Within r²SCAN, a Ga atom (bonded to 4 O; 3.98 Å from the defect) at interstitial H (charge -1; as H on metal; nearest metals Ga at 1.6 Å, Ga at 2.0 Å, Ga at 3.1 Å, Ga at 3.6 Å and Ga at 3.6 Å) in glassy Ga₂O₃ (remark: not checked against measurements; a learned potential made the glass; usually not the lowest form at this charge; without the cell's charged background, about 0.2 eV higher per unit of positive charge; with the core hole its sign may differ) is found to have a Ga 1s XPS binding energy shift (initial-state approximation) referenced to the mean of all Ga sites in the defect-free film of -0.22 eV and an initial-state Ga 1s core-level binding energy shift relative to the same atom in the defect-free structure of 0.05 eV.